- tetragonal Y-Sc-Pt compound YSc$_2$Pt$_9$ [P4/mmm], tantalum incorporated on the scandium sublattice (TaSc), sublattice concentration 1/4: MACE-MPA-0 (machine-learned potential) substitution energy 1.00 eV
- CdHgS2 [P-4m2], (100) surface, 14.5 Å film: DFT (r2SCAN) ionization energy 5.95 eV